DFT results

Task: estimate the r2SCAN result for AgScSe2 (P2_12_12_1, #19).
Answer: Fröhlich α (electrons) 1.64, electron polaron stabilization energy 50 meV and polaron mass for electrons 2.2 m₀

Task: estimate the r2SCAN with spin–orbit coupling result for mobile electrons in MgZn4S5 (P3m1, #156).
Answer: absolute Seebeck coefficient S(T = 300 K) at doping level N = 1e+18 cm⁻³ -294 μV K⁻¹, absolute Seebeck coefficient S(T = 300 K) at doping level N = 1e+19 cm⁻³ -118 μV K⁻¹ and absolute Seebeck coefficient S(T = 300 K) at doping level N = 1e+20 cm⁻³ -35 μV K⁻¹